Calculated properties

Within r2SCAN+rVV10 and r2SCAN, CdI6In4 (space group P4/mnc, No. 128) is found to have a h⁺ polaron eff. mass of 1.3 m₀. The Ba_Zr defect in B6Ba7O18Zr (space group R-3, No. 148) (Δμ at the growth limit of lowest defect ΔHf) was studied in r2SCAN with HSE06 band edges (remark: further charges may be stable), where its defect formation energy ΔHD,q (q = -1, EF = EV) equals 2.76 eV. a Co contact on ZnTe(001) was studied in r²SCAN, where its interface energy E_int equals 1.62 J/m^2. CoPd2Sc4 (space group R-3m, No. 166) was studied in r²SCAN, where its Curie-Weiss temperature θCW equals -67 K.